Formula, Space group, Case, Functional, Remark, Result
beta-Ga₂O₃, C2/m, "Zn_{Ga}–Fe_{Ga} pair, charge +2, spin 3, on the Ga site with 4 O at a mean 1.84 Å and the Ga site with 6 O at a mean 2.00 Å, about C1 symmetry, nucleus: O with 3 Ga at 1.87 to 2.04 Å, 5.77 Å from the atom with the most spin", r2SCAN on HSE06 geometries, the ground state is unsure, atomic spin population (Voronoi partitioning) 0.305 electrons
rutile SnO2, P42/mnm, "Ru on Sn's site, charge 0, spin 1, about D2h symmetry, nucleus: O with 1 Ru at 1.99 Å and 2 Sn at 2.10 Å, 1.99 Å from the atom with the most spin, mean of 2 alike", r2SCAN on HSE06 geometries, -, ¹⁷O NQCC 6.14 MHz; atomic spin population (Voronoi partitioning) 0.099 electrons